Simulation summary

crystal & system & theory & remark & minimum energy thermochemically required for the reaction at 0 K [eV] \\
\hline
gas-phase DEA reaction ZrH2Cl + e⁻ → ZrHCl⁻ + H & - & ωB97M-V//ωB97X-D3(BJ) & not checked against measurements; a structure keeps a stray imaginary mode & 2.02 \\
the gas-phase dissociative ionization e⁻ + Ni(CO)2(PH3) → Ni(CO)(PH3)⁺ + CO + 2 e⁻ & - & ωB97M-V//ωB97X-D3(BJ) & not checked against measurements; unsure, as CCSD(T) disagrees; the double hybrid and the other functionals disagree & 7.77 \\
gas-phase dissociative electron attachment e⁻ + BMe2(AsH3) → BMe(AsH3) + CH3⁻ & - & CCSD(T)//ωB97X-D3(BJ) & not checked against measurements; a ground state's spin is unsure; the neutral has a lower form & 3.44 \\
gas-phase electron-impact dissociative ionization AlCl(OH2) + e⁻ → H2O⁺ + AlCl + 2e⁻ & - & B2GP-PLYP-D3(BJ)//ωB97X-D3(BJ) & not checked against measurements & 12.76 \\
the gas-phase dissociative ionization e⁻ + HfMeF3 → HfMeF2⁺ + F + 2 e⁻ & - & B2GP-PLYP-D3(BJ)//ωB97X-D3(BJ) & not checked against measurements & 14.42 \\
the gas-phase dissociative ionization e⁻ + RhOI → RhO⁺ + I + 2 e⁻ & - & ωB97M-V//ωB97X-D3(BJ) & not checked against measurements & 10.71 \\
gas-phase ion-pair formation e⁻ + Se(NHMe)2 → Se(NHMe)⁻ + NHMe⁺ (rearranged) + e⁻ & - & r2SCAN-D4//ωB97X-D3(BJ) & not checked against measurements & 6.80 \\
the gas-phase dissociative ionization e⁻ + AlEt3 → AlEt2⁺ + C2H5 + 2 e⁻ & - & ωB97M-V//ωB97X-D3(BJ) & not checked against measurements & 9.26 \\
process WH2Cl(g) + e⁻ → WHCl(g) + H⁺(g) + 2e⁻ & - & CCSD(T)//ωB97X-D3(BJ) & not checked against measurements & 16.53 \\
gas-phase dissociative ionization e⁻ + AlPhCl → AlCl⁺ + Ph + 2 e⁻ & - & B2GP-PLYP-D3(BJ)//ωB97X-D3(BJ) & not checked against measurements & 11.12 \\
dissociative ionization of gas-phase InF2Cl by electron impact to give InFCl⁺ + F + 2e⁻ & - & PBE0-D3(BJ)//ωB97X-D3(BJ) & not checked against measurements & 12.79 \\
the gas-phase dissociative ionization e⁻ + SiBrI3 → SiBrI2⁺ + I + 2 e⁻ & - & r2SCAN-D4//ωB97X-D3(BJ) & not checked against measurements & 10.13 \\
the gas-phase ion-pair formation e⁻ + MoCl5(NHtBu) → MoCl4(NHtBu)⁺ + Cl⁻ + e⁻ & - & ωB97M-V//ωB97X-D3(BJ) & not checked against measurements; the neutral has a lower form & 6.01 \\
gas-phase dissociative ionization e⁻ + MgH(tBu) → Mg(tBu)⁺ + H + 2 e⁻ & - & B2GP-PLYP-D3(BJ)//ωB97X-D3(BJ) & not checked against measurements & 8.90 \\
dissociation of an isolated CH2FCH2 molecule into C2H3F and H⁻ upon capture of a free electron & parent molecule: 2-fluoroethyl radical & B2GP-PLYP-D3(BJ)//ωB97X-D3(BJ) & not checked against measurements & 0.86 \\
gas-phase DEA reaction SeO(OH)2 + e⁻ → Se(OH)2⁻ + O & - & r2SCAN-D4//ωB97X-D3(BJ) & not checked against measurements & 3.42 \\
the gas-phase ion-pair formation e⁻ + Sn(tBu)(NMe2)2 → Sn(NMe2)2⁻ + tBu⁺ + e⁻ & - & r2SCAN-D4//ωB97X-D3(BJ) & not checked against measurements & 6.70 \\
gas-phase dissociative electron attachment e⁻ + Sn(NEtMe) → Sn⁻ + NEtMe & - & ωB97M-V//ωB97X-D3(BJ) & not checked against measurements & 1.32 \\
the gas-phase ion-pair formation e⁻ + SiH(NH2) → SiH⁺ + NH2⁻ + e⁻ & - & ωB97M-V//ωB97X-D3(BJ) & not checked against measurements & 11.64 \\
gas-phase ion-pair formation e⁻ + SiF4(py) → SiF3(py)⁺ + F⁻ + e⁻ & py: pyridine & ωB97M-V//ωB97X-D3(BJ) & not checked against measurements & 8.12 \\
gas-phase ion-pair formation e⁻ + SiH3(NEt2) → SiH3⁻ + NEt2⁺ (rearranged) + e⁻ & - & r2SCAN-D4//ωB97X-D3(BJ) & not checked against measurements & 7.37 \\
gas-phase dissociative electron attachment e⁻ + SiCl2(OMe2) → SiCl(OMe2)⁻ (as loosely held pieces) + Cl & - & CCSD(T)//ωB97X-D3(BJ) & not checked against measurements & 3.61 \\
gas-phase dissociative ionization e⁻ + SnH3(SMe) → SnH3⁺ + SMe + 2 e⁻ & - & ωB97M-V//ωB97X-D3(BJ) & not checked against measurements & 10.45 \\
gas-phase ion-pair formation e⁻ + AlMe2Br → AlMe2⁺ + Br⁻ + e⁻ & - & r2SCAN-D4//ωB97X-D3(BJ) & not checked against measurements & 7.46 \\